Q: What does PBEsol give for the band of the O-H stretch of OH bonded to Y (one mode per cell) at the reacting site before the step Y-O-H* + HfCl4 → Y-O-HfCl3* + HCl (earlier: YCp3 binds at O-H and loses Cp as CpH, then H2O replaces the grafted group's Cp with OH, releasing CpH (twice)) on hydroxylated α-cristobalite SiO2(101) (single silanols, 4.9 OH/nm²) (1.6 nm² supercell) (remark: one OH had gained or lost an atom beforehand, which the equation doesn't show)?
A: The mean bond distance of the stretching bonds is 0.964 angstrom.

Q: What does ωB97X-D3(BJ) give for the reactant complex (RC) for the ligand-exchange reaction TiH2Br2 + AlH3 → TiH3Br + AlH2Br in the gas phase (multiplicity: singlet)?
A: The d(Al–Br) for the bond formed by the reaction is 4.26 angstrom and the aluminum-bromine bond order from Mayer analysis for the bond that the reaction forms is 0.00.

Task: estimate the HSE06 result for C_Si in beta-silicon nitride (total magnetic moment 0 μB for q = -2 and 1 μB for q = -3) (remark: one charge is never the lowest (negative U); from an extrapolated curve; such values missed their lab check).
Answer: lattice relaxation energy in charge state -3, starting from the relaxed structure of charge state -2 2.86 eV

Q: What does HSE06 + transition-state theory with a kT/h prefactor give for a Ge dangling bond (backed by two Ge and one O) near the interface of SiO2 on Ge(001) (0.6 Å into the Ge from interface 1, total charge +1, reaction: Ge-H → bare Ge + H in a nearby bond) (remark: one path at one site in one model; a carrier stays in the bands, so the reacting atoms have another charge; not checked against measurements)?
A: The log₁₀ of the forward reaction rate (s⁻¹) including zero-point energy at 125 °C is -10.0, the log₁₀ of the forward reaction rate (s⁻¹) including zero-point energy at 400 °C is -0.4, the zero-point-corrected log10 of the reverse reaction rate in s⁻¹ at 125 °C is 6.1 and the zero-point-corrected log10 of the reverse reaction rate in s⁻¹ at 400 °C is 9.1.

Q: What does RPBE on rescaled r2SCAN geometries give for carbon trapped by the cobalt vacancy in CoTi in Pm-3m, #221 (C uptake from CH4 with H2 evolution, at a site bordered by 2 Co and 4 Ti, counting the cost of creating the vacancy by moving one Co to its elemental phase) (remark: not checked against measurements; run without spin, though r2SCAN and PBEsol would make the crystal ferromagnetic; a site further from the vacancy may bind it more)?
A: The dissolution energy neglecting zero-point vibrations is 1.74 eV and the energy of solution corrected for zero-point vibrations using r2SCAN frequencies is 1.21 eV.

Task: estimate the TASK result for H_i near the Si3N4/GaN(1-100) interface (4.6 Å inside a-Si3N4 from interface 2, coordinated by 1 N (q = +1) or 1 Si (q = -1)) (remark: one site in one model; one charge is only metastable; the same calculation in HSE06 missed its lab check).
Answer: Fermi level position above the GaN VBM where the stable charge state changes between +1 and 0 5.68 eV and Fermi level position above the GaN VBM where the stable charge state changes between +1 and -1 3.37 eV

Task: estimate the r²SCAN result for an O atom (bonded to 4 Ga; 3.25 Å from the defect) at an O vacancy holding one H (charge -1; as H on metal; the missing O was bonded to 3 Ga; nearest metals Ga at 2.0 Å, Ga at 2.0 Å, Ga at 2.6 Å, Ga at 2.7 Å and Ga at 3.0 Å) in am-Ga2O3 (remark: not checked against measurements; a learned potential made the glass; metals trap two of the electrons; without the cell's charged background, about 0.2 eV higher per unit of positive charge; with the core hole its sign may differ).
Answer: ΔEB(O 1s, initial state) with respect to the pristine-film O average -0.15 eV and change in the atom's initial-state O 1s binding energy on introducing the defect -0.04 eV

Q: What does r2SCAN ΔSCF on r2SCAN+rVV10 geometries give for a C atom (bonded to 3 H and O; one of 4 alike) of intact adsorbed Hf(OMe)4 on a-Si2N2O with 1.7 NH2/nm², 3.4 OH/nm² and 3.4 NH/nm² (adsorption density 0.85 nm⁻²) (remark: not checked against measurements; one small patch, and a learned potential made the glass; the surface is metastable, as it has a lower form)?
A: The C 1s core-electron binding energy shift (ΔCEBE) from C bonded to 3 H and O in an isolated Hf(OMe)4 molecule is -0.78 eV, the initial-state part of the C 1s shift (relative to C bonded to 3 H and O in gaseous Hf(OMe)4) is 0.14 eV and the final-state (screening) part of the C 1s shift (relative to C bonded to 3 H and O in gaseous Hf(OMe)4) is -0.92 eV.